According to MACE-MPA-0 (machine-learned potential), a neutral Mg vacancy (site 2 of 2) in orthorhombic B8FeMg3 (space group No. 65) (24-atom host supercell, chemical potentials taken from the elemental phases) has a defect formation enthalpy ΔHf of 2.04 eV.
At the PBE+D3(BJ) level, a neutral Ti vacancy in trigonal S6Sn2Ti (space group No. 164) (36-atom host supercell, chemical potentials taken from the elemental phases) shows a defect formation enthalpy ΔHf of 6.19 eV.
According to PBE, a neutral N interstitial in trigonal CoGeTi (space group No. 157) (27-atom host supercell, chemical potentials taken from the elemental phases) has a defect formation enthalpy ΔHf of 0.95 eV.
At the PBE+D3 level, a neutral Si vacancy in orthorhombic O4SiSn (space group No. 20) (24-atom host supercell, chemical potentials taken from the elemental phases) (remark: doubtful: it includes the strain energy of another functional's geometry) shows a defect formation enthalpy ΔHf of 14.06 eV.